At the one-shot HSE06 on r2SCAN+rVV10 orbitals and geometries level, a free-standing (101)-oriented film of polar orthorhombic HfO2 (Pmn21, 6 cation layers thick) (indexed to lattice parameters 3.4, 5.1 and 3.8 Å, clean slab, sides designated by its bulk-truncated polarization) (remark: not checked against measurements) shows a parent-crystal ΔE vs. bulk monoclinic (P21/c) of 136.2 meV per cation.

According to ωB97M-V//ωB97X-D3(BJ), bond cleavage in gaseous CrOF4⁻ yielding CrOF3⁻ and a neutral F atom (remark: not checked against measurements; far from the other functionals) has an energy of dissociation at 0 K of 3.04 eV.

At the CCSD(T)//ωB97X-D3(BJ) level, the process GeF2(NH2)2(g) + e⁻ → GeF(NH2)2(g) + F⁺(g) + 2e⁻ (remark: not checked against measurements) shows a thermochemical threshold E_th(0 K) of 23.02 eV.

According to DFT (PBEsol), a substitutional phosphorus impurity (P(W)) in cubic W in #229 (remark: this method missed its lab check) has a defect relaxation volume of -3.8 Å^3, a slope of the defect formation energy versus biaxial strain in the (110) plane (tensile positive) of 89 meV/% and a dE_f/dε (uniaxial stress ∥ [100], tensile ε > 0) of 34 meV/%.

At the ωB97M-V//ωB97X-D3(BJ) level, gaseous (CH3)2NCHCH3 (remark: not checked against measurements; the ion is at best metastable) shows an adiabatic electron affinity (EA_a) of -0.35 eV.

According to rev-vdW-DF2//r2SCAN+rVV10, the etch step (*O)2SiF2 + HF(g) + H2O(g) → (*O)SiF3 + *OH + H2O(g) (HF breaking the Si-O back bond, with H2O as the proton's relay; once the site has reacted with 1 HF) on α-cristobalite SiO2(101) with 4.9 single silanols per nm² (1.63 nm² cell) (remark: r2SCAN+rVV10 missed its lab check on barriers; the saddle may be that of another motion) has an activation energy E_a, referenced to the adsorbed state of 0.90 eV, a transition-state energy relative to the separated reactants of -0.33 eV, a backward barrier from the adsorbed product state of 0.57 eV and an effective barrier including desorption, defined as the largest rise from any state to a later state of 0.93 eV.

At the LAK on r2SCAN geometries level, an In atom (bonded to 6 O; 3.63 Å from the defect) at interstitial H (charge -1; as H on metal; nearest metals Zn at 1.7 Å, Zn at 1.9 Å, In at 2.2 Å, Zn at 2.7 Å and Ga at 3.5 Å) in amorphous 1:1:2 indium-gallium-zinc oxide (remark: such values missed their lab check, which had only other elements; a learned potential made the glass; usually not the lowest form at this charge) shows a C_Q(¹¹⁵In) of -284 MHz.

According to r2SCAN on r2SCAN+rVV10 geometries, one H2O molecule in a-SiCN:H with 21 at.% H (modeled as Si46N32C26H28) (most stable site in a single supercell, center 2.02 Å from the nearest unperturbed host atom, shortest guest–host distance d(H–H) = 1.67 Å) (remark: not checked against measurements; the glass is a bond-switching model; bonds of the glass change; for the intact gas, which may also react with the glass) has an energy of solution from the gas phase (negative if energetically favourable) of -1.04 eV.

At the ωB97M-V/SMD//B3LYP-D4 level, Ti–O bond cleavage in Ti(OH)3-OTi(OH)3 (a cluster model of TiO2) by H2O2 in aqueous solution with the reagent's O–O bond left intact (3 additional explicit waters, etchant concentration 1 mol/L, via initial coordination of the entering group to the metal) (remark: this method missed its lab check; includes the metal's uptake of water; the metal may hold too few waters; forms with a further bridge, which can be much lower, were left out) shows a complexation free energy at 25 °C (reactant complex minus separated reactants) of 12.1 kJ/mol, a free energy of the Ti–O bond-forming transition state TS1 relative to the isolated reactants at 25 °C of 21.1 kJ/mol, a relative free energy ΔG of IM1 at 25 °C (bond still intact, new ligand other than water at the metal centre, separated reactants taken as zero) of 13.1 kJ/mol, a ΔG(TS2, 2 H transfers) vs. separated reactants at 25 °C of 61.9 kJ/mol, a G_rel of intermediate 2 after coordination of a new non-water ligand to the metal and before bond cleavage (25 °C, reference: separated reactants) of -3.2 kJ/mol and a ΔG‡ of TS3 for Ti–O formation with H transfer at 25 °C, measured from the separated reactants of 8.1 kJ/mol.

At the r2SCAN+rVV10 level, a perovskite (CaTiO3)_8 cell with 1 H inserted interstitially and Y occupying 1 of the Ti positions (lowest-energy configuration found, zero stress, space group P1, pseudocubic axes with a ≤ b ≤ c) (remark: not checked against measurements; the cell is polar, so this may be a frozen ferroelectric's response; includes local shifts around the defects) shows an ionic contribution to the polarization based on formal charges of 12.5 μC cm⁻².

According to DFT (PBEsol), the band of the Ge-H stretch of GeH bonded to three Ge (one mode per cell) at the reacting site after the step O-H* + MoO2Cl2 → O-MoO2Cl* + HCl on Ge(100)-2×1 saturated with one OH and one H per dimer (OH groups aligned on one side of the row) (lateral cell size 1.3 nm²) (remark: the product may have lower forms) has a d_avg of the bonds involved in the stretching mode of 1.546 Å.

According to ωB97X-D3(BJ), gaseous NiFCl⁺ (quartet, cation of: chlorofluoronickel) (remark: a ground state's spin is unsure) has a Hirshfeld partial charge on nickel of 0.80 e, a Hirshfeld partial charge on fluorine of -0.15 e, a Hirshfeld partial charge on chlorine of 0.35 e, a Hirshfeld spin population on the Ni atom of 1.83, a Hirshfeld spin population on the F atom of 0.31 and a Hirshfeld spin population on the Cl atom of 0.86.

At the r2SCAN meta-GGA level, Ru migration by the vacancy mechanism in HfN in Fm-3m (on N's site, paired with a vacancy of N) shows a net atomic charge of Ru from Bader analysis, lowest-energy state of -2.12 e, a local magnetic moment on Ru in the most stable configuration of 0.0 μ_B, a defect-induced volume change upon relaxation, lowest-energy state of 15.9 Å^3 and a closest Ru-Hf contact in the lowest-energy structure of 2.39 Å.

At the r2SCAN+rVV10 level, a 2-atom Mo cluster on Ag(111) (lowest flat-lying form) shows a closest Mo···Mo contact within the cluster of 2.02 Å, a distance to the nearest surface Ag atom of 2.78 Å, a cluster net charge from Bader analysis of 0.57 e, a μ_spin(cluster), Hirshfeld of 0.0 μ_B and an adhesion energy relative to the free cluster frozen in its supported geometry (positive = bound) of 3.43 eV.

At the r2SCAN meta-GGA level, a Si dangling bond with three C back bonds near the interface of SiO2 on 4H-SiC{0001} polar faces (0.8 Å into the 4H-SiC from interface 1, the Si face, (0001), of 4H-SiC against SiO2, total charge +1, reaction: Si-H → bare Si + H in a nearby bond) (remark: one path at one site in one model; a route with other bond changes is lower; an end point may not be fully relaxed; the same calculation in HSE06 missed its lab check) shows a reverse activation energy of 0.04 eV.

At the PBEsol on HSE06 geometries level, interstitial Fe in zinc-blende SiGe in F-43m (an ordered alloy, charge 0, spin 1, about Td symmetry, nucleus: Ge with 4 Si at 2.39 to 2.42 Å and 1 Fe at 2.80 Å, 2.8 Å from the atom with the most spin, mean of 6 alike) (remark: the isotropic part lacks core polarization) shows an isotropic component of the germanium-73 hyperfine tensor of -5.17 MHz and a ⁷³Ge axial hyperfine parameter b (defined by A∥ = a + 2b) of 0.29 MHz.

According to r2SCAN+rVV10, the reaction [C2H5O]* + Hf(NEtMe)4 → NEtMe* + [C2H5O]Hf(NEtMe)3 (Hf(NEtMe)4 = tetrakis(ethylmethylamido)hafnium) at a full inhibitor layer of ethanol (bound by EtOH → C2H5O* + ½ H2; 5.7 per nm²), less one molecule per cell, on Ru (0001), bare (lateral cell area: 1.57 nm²) (remark: an unconfirmed saddle) has a Bader charge of the reacting Ru atom at the transition state of 0.08 e, a Bader charge of the reacting O atom at the transition state of -1.26 e, a Bader charge of the reacting Hf atom at the transition state of 2.51 e and a Bader charge of the reacting N atom at the transition state of -1.13 e.

According to HISS, an N dangling bond (backed by two Si) near the interface of Si4O5N2 on Si(001) (3.7 Å into the amorphous Si4O5N2 from interface 2) (remark: one site in one model; the same calculation in HSE06 missed its lab check) has a thermodynamic transition level ε(0/-1) relative to the Si valence band maximum of 0.26 eV.

At the ωB97M-V/SMD//B3LYP-D4 level, the intermediate in the aqueous cleavage of the Ge-N bond of Ge(OH)3-NHGeH3 (a cluster model of germanium oxynitride) by HF (3 further explicit waters, etchant at 1 mol/L, associative path; at this point: adduct) shows a Wiberg bond order (WBO) of the germanium–nitrogen bond to the leaving group of 0.52, an intrinsic atomic orbital (IAO) charge on the Ge center of 1.74 e, an intrinsic atomic orbital (IAO) charge of the departing nitrogen of -0.86 e and a WBI of the newly formed Ge–F bond of 0.49.

According to r2SCAN-D4/SMD//B3LYP-D4, the reaction of HF with the tin silicate model compound Sn(OH)3-OSi(OH)3 to break the Sn–O bond under aqueous conditions (3 additional explicit water molecules, 1 M etchant, alternative to the lowest pathway found, incoming group binds to the metal first) (remark: this method missed its lab check; the metal has fewer neighbors than in many solids, so may react far more easily than its film; the metal may hold too few waters; ωB97M-V's barriers on metals are below measured ones; forms with a further bridge, which can be much lower, were left out) has a Gibbs energy of activation at 25 °C taken as the largest increase from the reactants or any preceding minimum of 48.1 kJ/mol.

According to scalar-relativistic MP2, the Mn + Ge system (two neutral atoms in free space) (spin-polarized (unrestricted), lowest state found) (remark: unlike r2SCAN's) has a net number of unpaired electrons at 1.2 Å of 1.

At the HSE06-D3(BJ) on r2SCAN+rVV10 geometries level, a bilayer of α-In2Se3-type Ga2S3 (fourfold side up) on α-In2Se3-type Ga2S3 (fourfold side down) in AbBcA CaBbC stacking (sites lettered from the bottom, anions in capitals) (remark: not checked against measurements; sensitive to the layer spacing, which this method didn't relax) shows an energy relative to AbBcA BcAaB stacking of 9.44 meV per unit cell.

At the r2SCAN meta-GGA level, Au at the Cu/TiN coincidence phase boundary with (111) planes facing each other and N-terminated TiN (one solute per 0.66 nm² of interface, lattice-matched at 4:3 surface cells with a 30° twist, mismatch strain of -2.4% and -2.4% taken up by TiN) (remark: this method missed its lab check; an idealized interface, with no sites tried inside the TiN) shows a Rice-Wang change in work of separation per solute atom, solute on the Cu fracture surface (negative if embrittling) of -0.64 eV and a W_sep(segregated) − W_sep(clean), solute on the Cu free surface of -0.15 J/m².

According to transition-state theory on rev-vdW-DF2//r2SCAN+rVV10, the reaction RuO4 → RuO3* + O* at a full inhibitor layer of benzotriazole (bound by benzotriazole → C6H4N3* + ½ H2; 5.0 per nm²), less one molecule per cell, on clean TiN(100) (1.78 nm² surface unit cell, gas-phase pressure of 10 Pa) (remark: not checked against measurements; from a constrained structure, not a true saddle; the rate leaves out the wait in a deeper state, so may be far too fast; the top may be a constrained point on the way into the layer; with estimated vibrations) has a log10(k_rev/s⁻¹) at 250 °C of -26.4 and a log10 of the reaction probability at 250 °C of -9.6.